Calculated properties

compound	case	method	remark	result
one F atom filling a single Ti vacancy 5.1 Å beneath the Si/Ti-terminated (0001) facet of Ti₅Si₃	fluorine relaxes away from the ideal site	r2SCAN+rVV10 on rescaled rev-vdW-DF2 geometries	the same calculation in rev-vdW-DF2 missed its lab check on pure metals; the slab may have a lower magnetic state	substitutional formation energy E_f (μ_F from gaseous HF minus 1/2 H₂, μ_Ti from bulk solid Ti) 1.49 eV
F_Ir in Ir(111) (site depth 2.2 Å)	-	BEEF-vdW on rescaled rev-vdW-DF2 geometries	the same calculation in rev-vdW-DF2 missed its lab check on pure metals	substitutional formation energy E_f (μ_F from gaseous HF minus 1/2 H₂, μ_Ir from bulk solid Ir) 4.07 eV; impurity segregation energy, E(this site) − E(same site type 4.4 Å deep) -0.44 eV
W substituting for one Ti atom at a depth of 1.0 Å in Si-terminated C54 TiSi₂(111)	lattice constants ordered a < b < c	RPBE on rescaled rev-vdW-DF2 geometries	the same calculation in rev-vdW-DF2 missed its lab check on pure metals; the clean surface is partly reconstructed	formation energy of substitutional W on the Ti site (referenced to the elemental solids) 0.73 eV; impurity segregation energy, E(this site) − E(same site type 4.7 Å deep) 0.00 eV
Pt in place of one Al atom 4.7 Å below the Al-terminated θ-CuAl2(001) surface	-	rev-vdW-DF2	this method missed its lab check on pure metals	formation energy of substitutional Pt on the Al site (referenced to the elemental solids) -1.01 eV
Sb substituting for one Cu atom in the first layer of the Cu(100) surface	-	rev-vdW-DF2	this method missed its lab check on pure metals	Sb-on-Cu defect formation energy E_f (chemical potentials: gas-phase SbH₃ − 3/2 H₂ for Sb, elemental solid for Cu) -2.48 eV; impurity segregation energy, E(this site) − E(same site type 5.4 Å deep) -1.61 eV
one Ag atom filling a single Si vacancy 0.6 Å beneath the Co/Si-terminated (100) facet of CoSi	silver relaxes away from the ideal site	RPBE on rescaled rev-vdW-DF2 geometries	the same calculation in rev-vdW-DF2 missed its lab check on pure metals; the clean slab may be magnetic	formation energy of substitutional Ag on the Si site (referenced to the elemental solids) 1.90 eV
Cu in place of one Si atom 1.9 Å below the Si-terminated TaSi2(10-12) surface	-	BEEF-vdW on rescaled rev-vdW-DF2 geometries	the same calculation in rev-vdW-DF2 missed its lab check on pure metals	formation energy of substitutional Cu on the Si site (referenced to the elemental solids) 1.46 eV; impurity segregation energy, E(this site) − E(same site type 4.2 Å deep) 0.13 eV
Ru on Ta's site in amorphous Ta4N	mean over sites	RPBE on r2SCAN geometries	not checked against measurements; a learned potential made the glass	site-substitution energy against elemental bulk Ru and Ta 0.08 eV